DFT results

compound	symmetry	system	functional	remark	result
Al₄BSbAs₄	Imm2	-	PBEsol	-	mean electron effective mass 0.33 m_e
SnCdSb₂	R3m	(11-20) face, 4.6 Å thick layer	PBEsol	-	mean distance to the nearest neighbour 2.748 Å; distance between the film's outermost nuclei 3.327 Å; shortest distance between two atoms 2.741 Å
Ta2Mo2AsP3	Cm	neutral As-on-P antisite (site 3 of 3), 24-atom cell, from the pure elements	PET-OMAD-S (machine-learned potential)	-	formation energy 0.83 eV
Y2CH2	P-3m1	Si substituting for C, 1 in 6	PBEsol	-	substitution energy 0.62 eV
WZrN₂	P-6m2	(11-20) face, 5.5 Å thick layer	PET-OMAD-S (machine-learned potential)	-	surface energy 1.06 J/m2
SnTiS₂Se₂	P3m1	neutral vacant Se site (Va_Se) (site 1 of 2), simulation box of 24 atoms	PBE+D3(BJ)	doubtful	density of states within about 0.4 eV of the Fermi level 0.355 states/eV per atom
Al₆TaTi	P4/mmm	neutral vacant Al site (Va_Al) (next to 8 Al and 4 Ti), 32-site supercell, all Δμ = 0 relative to the elemental phases	LAK	doubtful: it includes the strain energy of another functional's geometry	formation energy 2.38 eV
ordered MoS₀.₅Se₁.₅	Pmn2₁	2D sheet, thickness of 2 layers	r2SCAN+rVV10	doubtful	electron affinity 4.53 eV